First-principles data

RbAlMoI7 (space group Cmc21) was studied in r2SCAN+rVV10, where its theoretical band gap E_g equals 1.87 eV.
ordered KW₁.₅Mo₁.₅Se₃ (space group P321) was studied in DFT-HSE06, where its theoretical E_g^dir equals 0.65 eV.
sulfur (space group P3₁21) (nonmagnetic calculation) was studied in DFT-PBE, where its ρ equals 1.53 g/cc and its cohesive energy per atom equals 3.02 eV/atom. As measured, S (Fddd) has a cohesive energy of 66.1 kcal/mol (0 K). As measured, S (octahedral (orthorhombic), Fddd) has a density of 2.07 g/cm³ (273 K).
SrCaIn4P4 (space group P-3m1) was studied in HSEsol, where its theoretical band gap E_g equals 1.12 eV.
Within r2SCAN+rVV10, Pt₂LaKO₆ (space group C2/m) is found to have a total magnetic moment per atom of 0.00 Bohr magnetons per atom.
Within r2SCAN+U, iron tetrafluoride (space group P2₁/c) (element: Li) is found to have an average Li intercalation voltage of 6.51 V and a Li insertion capacity of 193 mAh/g.
Within DFT-PBE, Al₇Pd₂Re₁₁ (space group P4/mmm) is found to have a ρ of 14.01 g/cc, an energy relative to competing phases of 41 meV atom⁻¹, a cohesive energy per atom of 6.21 eV/atom and an electronic density of states at the Fermi level N(E_F) of 0.48 per eV per atom.
Within HSEsol, ordered Mg₀.₅Zn₀.₅Be₂N₂ (space group R3m) is found to have a total magnetic moment per atom of 0.00 Bohr magnetons per atom.
Re₂BaKO₆ (space group Fm-3m) was studied in DFT-r2SCAN, where its shear modulus equals 106 GPa and its tensile modulus equals 271 GPa.
Within r2SCAN+rVV10, AgLiO₂ (space group C2/m) is found to have a total magnetic moment per atom of 0.00 Bohr magnetons per atom.
Within r2SCAN+D4, C₅H₂N₂Cl₆ (space group C2) is found to have a ρ of 1.94 g/cc and an energy relative to competing phases of 138 meV atom⁻¹.
Within DFT-r2SCAN, RbScC₂O₆ (space group R-3) is found to have a shear modulus of 24 GPa and a tensile modulus of 61 GPa.